Computed values

Cu2TaO3 (space group P-31m) was studied in r2SCAN, where its magnetic moment equals 0.00 μB/atom. Within r2SCAN, Tm₃ScV₄Ge₄ (space group #99) (remark: 4f moments left out) is found to have a magnetic moment of 0.00 μB/atom.